First-principles data

Task: estimate the transition-state theory on r2SCAN+rVV10 result for the reaction HfCpCl3 → Hf(C5H5)Cl2* + Cl* (HfCpCl3 = trichloro(cyclopentadienyl)hafnium) at a full inhibitor layer of butanethiol (bound by BuSH → C4H9S* + ½ H2; 6.1 per nm²) on bare W(110) surface (1.48 nm² cell, gas at 10 Pa) (remark: not checked against measurements; from a constrained structure, not a true saddle; its electronic state is in doubt; with estimated vibrations).
Answer: log10 of the prefactor of the reaction from the adsorbed state in s⁻¹ (250 °C) 12.2 and log10 of the rate constant of the reaction from the adsorbed state in s⁻¹ (250 °C) -39.5

Task: estimate the transition-state theory on r2SCAN+rVV10 result for the reaction MoO2(acac)2 → MoO2(acac)* + acac* (MoO2(acac)2 = bis(acetylacetonato)dioxomolybdenum) on bare Cu(111) surface (1.48 nm² cell, gas at 10 Pa) (remark: this method missed its lab check on sticking probabilities; a higher saddle may lie on the way; crowded by its periodic images; the saddle may be that of another motion; with estimated vibrations).
Answer: log10 of the prefactor of the reaction from the adsorbed state in s⁻¹ (250 °C) 11.5 and log10 of the rate constant of the reaction from the adsorbed state in s⁻¹ (250 °C) -1.0

Q: What does transition-state theory on r2SCAN+rVV10 give for the reaction [C4H9S]* + MoO2(acac)2 → acac* + [C4H9S]MoO2(acac) (MoO2(acac)2 = bis(acetylacetonato)dioxomolybdenum) at a full inhibitor layer of butanethiol (bound by BuSH → C4H9S* + ½ H2; 5.6 per nm²) on clean TiN(100) (1.78 nm² cell, gas at 10 Pa) (remark: not checked against measurements; from a constrained structure, not a true saddle; its electronic state is in doubt; the reference layer relaxed to a lower form; with estimated vibrations)?
A: The log10 of the prefactor of the reaction from the adsorbed state in s⁻¹ (250 °C) is 9.0 and the log10 of the rate constant of the reaction from the adsorbed state in s⁻¹ (250 °C) is -50.2.

Task: estimate the transition-state theory on r2SCAN+rVV10 result for the reaction TiBr4 → TiBr3* + Br* at a full inhibitor layer of (dimethylamino)trimethylsilane (bound by SiMe3(NMe2) → SiC5H14N* + ½ H2; 1.9 per nm²), less one molecule per cell, on bare Ru(0001) surface (1.57 nm² cell, gas at 10 Pa) (remark: not checked against measurements; an unconfirmed saddle; the inhibitors move aside, over an unknown barrier; with estimated vibrations).
Answer: log10 of the prefactor of the reaction from the adsorbed state in s⁻¹ (400 °C) 13.2 and log10 of the rate constant of the reaction from the adsorbed state in s⁻¹ (400 °C) 9.0